Q: What does r2SCAN+rVV10//rev-vdW-DF2 give for CHNH_ad → CNH_ad + H_ad on IrSi (011) (Si-terminated, axes b < a < c) (remark: the same calculation in rev-vdW-DF2 missed its lab check)?
A: The activation barrier from the adsorbed reactant is 1.29 eV.

Q: What does HSE06 on r2SCAN+rVV10 geometries give for a suspended 6-cation-layer-thick TiO<sub>2</sub> membrane cut parallel to the (112) plane of anatase (I41/amd) (1 H<sub>2</sub>O(ads) per side per cell, cell area 29 Å²) (remark: not checked against measurements; sensitive to the arrangement of H)?
A: The magnitude of the difference between its faces' vacuum levels is 0.00 eV and the change in ionisation energy from the bare film (from the bulk band edge, mean of both faces) is -0.85 eV.

Q: What does ωB97M-V/SMD//B3LYP-D4 give for the first intermediate in the aqueous cleavage of the Si-O bond of SiF3-OSi(OH)3 (a cluster model of SiO2) by water (helped by ethylenediamine) (3 further explicit waters, etchant at 1 mol/L, associative path; at this point: adduct)?
A: The Si-O Wiberg bond order (bond to the leaving group) is 0.73, the intrinsic atomic orbital charge on the central Si is 2.04 e and the intrinsic atomic orbital charge on the leaving O is -1.03 e.

Task: estimate the transition-state theory on optB88-vdW//r2SCAN+rVV10 result for the reaction Ru(tmm)(CO)3 → Ru(tmm)(CO)2* + CO (Ru(tmm)(CO)3 = tricarbonyl(trimethylenemethane)ruthenium) at a full inhibitor layer of (tert-butyl)(dimethylamino)dimethylsilane (bound by SiMe2(tBu)(NMe2) + H* → SiC6H15* + C2H7N; 2.1 per nm²) on amorphous SiO2 with 4.1 OH per nm² (1.45 nm² cell, gas at 10 Pa) (remark: not checked against measurements; from a constrained structure, not a true saddle; one patch of a glass that a learned potential made; the slab has a lower form; with estimated vibrations).
Answer: log10 of the net rate per site in s⁻¹, ignoring competing reactions (150 °C) -17.3, log10 of the net rate per site in s⁻¹, ignoring competing reactions (250 °C) -14.3 and log10 of the net rate per site in s⁻¹, ignoring competing reactions (350 °C) -12.2

Q: What does DFT-HSE06 give for a-HfO<sub>2</sub>/a-In<sub>3</sub>GaZn<sub>2</sub>O<sub>8</sub> interface with a nearby oxygen vacancy (6.4 Å into the a-In<sub>3</sub>GaZn<sub>2</sub>O<sub>8</sub> from interface 1) (remark: one site in one model; shallow levels aren't counted; a lower structure may be missing)?
A: The stable charge across the gap of amorphous In3GaZn2O8 is 2 e.

Task: estimate the rev-vdW-DF2 result for the reaction MoOBr3* → MoOBr2* + Br* on Mo(110) (remark: this method missed its lab check; further bonds break past the saddle).
Answer: activation barrier from the adsorbed reactant 0.09 eV

Task: estimate the optB88-vdW//rev-vdW-DF2 result for the dissociation of adsorbed CNH<sub>2</sub> into adsorbed CNH and H on Rh(111) (remark: the same calculation in rev-vdW-DF2 missed its lab check).
Answer: activation barrier from the adsorbed reactant 1.42 eV

Q: What does DFT-r2SCAN give for a Zn atom (bonded to 5 O; 3.58 Å from the defect) at an O vacancy (charge 0; the missing O was bonded to 1 In, 1 Ga and 2 Zn; nearest metals Ga at 1.5 Å, In at 1.9 Å, Zn at 2.4 Å, Zn at 2.5 Å and Zn at 3.6 Å) in low-density amorphous structure of InGaZnO<sub>4</sub> at 5.24 grams per cubic centimetre (remark: such values missed their lab check; a learned potential made the glass; the sign means little, as η is near 1)?
A: The quadrupole coupling C_Q of ⁶⁷Zn is -22.1 MHz and the field-gradient asymmetry η is 0.90.

Q: What does LC-ωPBE-D3(BJ)/SMD//B3LYP-D4 give for the aqueous cleavage of the Ti-N bond of Ti(OH)3-NHTi(OH)3 (a cluster model of the oxidised surface of a nitride of Ti) by NH2OH (by its O) (3 additional explicit water molecules, 1 M etchant, pathway in which the metal first binds the incoming group) (remark: this method missed its lab check; rough, as its top isn't a saddle; the metal has fewer neighbors than in many solids, so may react far more easily than its film; the metal may hold too few waters; ωB97M-V's barriers on metals are below measured ones; forms with a further bridge, which can be much lower, were left out)?
A: The Gibbs energy barrier at 25 °C (largest rise from the reactants or any minimum reached first) is 34.0 kJ/mol and the log10 of the Eyring rate per bond in s⁻¹ (25 °C, 1 mol/L of etchant) is 6.8.

Task: estimate the DFT-HSE06 result for H_i defect in amorphous In-Zn oxide, cation ratio In:Zn = 5:1 (remark: a learned potential made the glass; not checked against measurements; the RPA puts such levels lower in energy).
Answer: standard deviation over sites of the transition level (+1/-1, counting only the hydride at -1) 0.20 eV

Q: What does r2SCAN on r2SCAN+rVV10 geometries give for a Cl atom (in Cl2Sn; bonded to Sn) of reacted SnCl4 (split into Cl2Sn (on Ru) and 2 × Cl (on Al and Ru)) on bare RuAl(110) (coverage 1.00 per nm²) (remark: other products may be lower; a charge-transfer final state, so the main line may lie higher)?
A: The Bader charge of Cl (with the core hole, counting its charge) is 0.03 e and the adsorbate's gain of Bader electrons with the core hole (which overstates the charge transfer) is 0.76.

Q: What does RPBE at r2SCAN's lattice give for the nitrogen-nitrogen pair (N<sub>i</sub>–N<sub>i</sub>) in monoclinic HfO<sub>2</sub> (charge +4, Ci symmetry, local vibrational mode: the 2nd highest of 5, shared by the defect's N and N) (remark: its lab check passed, but had no case like this)?
A: The harmonic wavenumber is 952 cm-1.

Q: What does rev-vdW-DF2 give for an ordered monolayer of the thiol C11H24S (R-SH → RS* + ½ H2, R = undecyl) on (111) face of bare copper (5.21 × 10¹⁴ molecules/cm², 2 per cell) (remark: this kind of calculation missed its lab check; without the metal adatoms that real thiolates bind)?
A: The monolayer thickness (from the uncoated surface's top atom to the molecules', not counting H) is 13.8 Å.

Q: What does HSE06 on r2SCAN geometries give for O substituting for C at an extrinsic stacking fault (ESF) on (111) in SiC in F-43m (charge state 0) (remark: not checked against measurements; a lower structure may be missing)?
A: The segregation energy (on the site nearest the fault plane, negative if bound) is 0.388 eV and the segregation energy (on the lowest site near the fault, negative if bound) is 0.335 eV.

Task: estimate the r2SCAN molecular dynamics result for the recoil ejection of SiCl3 from the surface of H-passivated Si<sub>0.5</sub>Ge<sub>0.5</sub>(100)-2×1 (one H on every dimer atom) after an uptake of 3.3 HCl/nm² (4.139 eV center-of-mass recoil of SiCl<sub>3</sub> along the outward normal, with its Si atom 1.19 Å below the highest atom and 1 Si-Ge bond to the substrate, cell area 1.22 nm², T = 0 K, one trajectory).
Answer: rise of the SiCl3 (at 22.79 fs) 0.54 Å, rise of the SiCl3 (at 46.99 fs) 1.04 Å, rise of the SiCl3 (at 75.59 fs) 1.52 Å, rise of the SiCl3 (at 112.99 fs) 2.01 Å and rise of the SiCl3 (at 170.19 fs) 2.51 Å

Q: What does ωB97M-V/SMD//B3LYP-D4 give for the intermediate in the aqueous oxidation of the Ge-Ge bond of GeH(OH)2-GeH3 (a cluster model of germanium) by HO2⁻ (3 further explicit waters, etchant at 1 mol/L, multistep oxidation; at this point: adduct)?
A: The Ge-Ge Wiberg bond order (bond to the leaving group) is 0.90, the intrinsic atomic orbital charge on the central Ge is 1.04 e and the intrinsic atomic orbital charge on the leaving Ge is 0.21 e.